Simulation summary

WCu7 (space group I4/mmm) / EAM (force field) / volume 13.1 Å³ per atom
ilmenite-type ZnSnO3 (space group R-3), +1% axial strain in the [0001] direction / rigid-ion Morse (force field) / volume 11.3 Å³ per atom